Simulation summary

Task: estimate the SG4 result for a neutral Mo vacancy defect (site 1 of 2) in Nb2Mo3N5 in P-6m2 (40 atoms/cell).
Answer: density of states within about 0.4 eV of the Fermi energy 0.384 states/eV per atom

Task: estimate the PBEsol result for a Fe-for-Ni substitution in Pd2Ni2GeSi in P4mm (1 of 8 replaced).
Answer: density of states within about 0.4 eV of the Fermi energy 0.341 states/eV per atom

Task: estimate the LDA result for Sc substituting for Ti in corundum-type Ti2O3 in R-3c (1 in 16).
Answer: density of states within about 0.4 eV of the Fermi energy 0.518 states/eV per atom

Q: What does PBEsol give for a Ni-for-Co substitution in ThCr2Si2-type LaCo2P2 (Ni doping level: 25%)?
A: The density of states within about 0.4 eV of the Fermi energy is 0.803 states/eV per atom, the total spin magnetic moment of the cell is 1.83 μB and the highest spin magnetic moment among all atomic sites is 0.545 μB.

Q: What does HSE06 give for CsCl-type LaIn?
A: The density of states within about 0.4 eV of the Fermi energy is 0.427 states/eV per atom.

Task: estimate the r2SCAN result for an O-for-C substitution in Y3SnC in R-3m (1 of 7 replaced).
Answer: density of states within about 0.4 eV of the Fermi energy 0.475 states/eV per atom

Q: What does HSE06 give for Ba3Ag7In2 in R-3m?
A: The density of states within about 0.4 eV of the Fermi energy is 0.436 states/eV per atom.

Task: estimate the r²SCAN+D3(BJ)-ATM result for WGeSi in P4mm.
Answer: density of states within about 0.4 eV of the Fermi energy 0.157 states/eV per atom

Task: estimate the r2SCAN result for a neutral Au-on-Sr antisite in SrAu6Ga2 in C2/m (36-atom cell).
Answer: density of states within about 0.4 eV of the Fermi energy 0.324 states/eV per atom

Task: estimate the optB88-vdW result for neutral W on the Nb site (site 2 of 2) in TiNb2WAl12 in Cmm2 (48 atoms/cell).
Answer: density of states within about 0.4 eV of the Fermi energy 0.227 states/eV per atom

Task: estimate the r2SCAN result for Nb4C2SiGe in P-6m2.
Answer: density of states within about 0.4 eV of the Fermi energy 0.365 states/eV per atom

Q: What does PBEsol give for a Hg-for-Al substitution (next to 6 Al and 6 Nb) in HfNb7Al2C6 in P3m1 (Hg doping level: 12.5%)?
A: The density of states within about 0.4 eV of the Fermi energy is 0.228 states/eV per atom.

Task: estimate the HSE06 result for Sn substituting for Bi in Mg2InBi in P4/mmm (1 in 8).
Answer: density of states within about 0.4 eV of the Fermi energy 0.335 states/eV per atom

Task: estimate the r²SCAN+rVV10 result for W substituting for V in Ta6VRu in I4/mmm (1 in 4).
Answer: density of states within about 0.4 eV of the Fermi energy 0.859 states/eV per atom

Q: What does TM give for Au substituting for Sn in hexagonal Mn3Sn in P63/mmc (1 in 6)?
A: The density of states within about 0.4 eV of the Fermi energy is 0.936 states/eV per atom, the electron spin polarization in an energy window around E_F is -45.76 %, the total spin magnetic moment of the cell is 63.5 μB and the highest spin magnetic moment among all atomic sites is 3.548 μB.

Q: What does LDA give for a neutral I-on-Ru antisite in RuI3 in P63/mcm (24-atom cell)?
A: The density of states within about 0.4 eV of the Fermi energy is 0.766 states/eV per atom.

Task: estimate the MN15-L result for Ta2Co in I4/mcm.
Answer: density of states within about 0.4 eV of the Fermi energy 0.866 states/eV per atom

Q: What does PBEsol give for SrAu10Al2 in P-1?
A: The density of states within about 0.4 eV of the Fermi energy is 0.280 states/eV per atom.

Q: What does r²SCAN-L give for LaIrSiP in P4/nmm?
A: The density of states within about 0.4 eV of the Fermi energy is 0.336 states/eV per atom.

Q: What does HSE06 give for a neutral C interstitial in CoAl4 in I4/mmm (25-atom cell)?
A: The density of states within about 0.4 eV of the Fermi energy is 0.288 states/eV per atom.

Task: estimate the PBEsol result for a Pb-for-Ga substitution in LaGa2 in Fd-3m (Pb doping level: 25%).
Answer: density of states within about 0.4 eV of the Fermi energy 0.522 states/eV per atom

Q: What does r2SCAN give for an In-for-Ge substitution in Mg2Co2Ge in P4/mbm (In doping level: 12.5%) (remark: doubtful: the cells may be in different spin or electronic states, so their differences needn't come from the stated change)?
A: The density of states within about 0.4 eV of the Fermi energy is 0.506 states/eV per atom, the electron spin polarization in an energy window around E_F is 4.84 %, the total spin magnetic moment of the cell is 1.73 μB and the highest spin magnetic moment among all atomic sites is 1.397 μB.

Task: estimate the r2SCAN result for Al substituting for Sn (site 5 of 7) in Sn7Ge6Si3 in P3m1 (1 in 21).
Answer: density of states within about 0.4 eV of the Fermi energy 0.097 states/eV per atom

Task: estimate the LDA result for a neutral Si vacancy defect in Ni5Si2 in Cccm (28 atoms/cell).
Answer: density of states within about 0.4 eV of the Fermi energy 0.739 states/eV per atom

Task: estimate the r2SCAN result for a neutral Ge vacancy defect in ordered Sn0.5Ge0.25Si0.25 in P-3m1 (32 atoms/cell).
Answer: density of states within about 0.4 eV of the Fermi energy 0.259 states/eV per atom

Q: What does LDA give for a W-for-Ti substitution in TiIrSi in P31m (1 of 9 replaced)?
A: The density of states within about 0.4 eV of the Fermi energy is 0.647 states/eV per atom.

Q: What does PBEsol give for Ca2Ni3AlSi4 in P-4m2?
A: The density of states within about 0.4 eV of the Fermi energy is 0.405 states/eV per atom.

Q: What does r²SCAN+D3(BJ) give for a neutral In vacancy in SrCa2In2Ge in Cmcm (36-atom cell)?
A: The density of states within about 0.4 eV of the Fermi energy is 0.448 states/eV per atom.

Task: estimate the r2SCAN result for a Cu-for-Pt substitution in Sc4PtAu2Zn in R-3m (1 of 4 replaced).
Answer: density of states within about 0.4 eV of the Fermi energy 0.655 states/eV per atom

Task: estimate the r2SCAN result for BaAu6Si8 in R-3.
Answer: density of states within about 0.4 eV of the Fermi energy 0.339 states/eV per atom

Task: estimate the r²SCAN+SOC result for W4Mo4Si12GeC19 in R3m.
Answer: density of states within about 0.4 eV of the Fermi energy 0.359 states/eV per atom

Task: estimate the r²SCAN-L result for Ta2BP in P63/mmc.
Answer: density of states within about 0.4 eV of the Fermi energy 0.221 states/eV per atom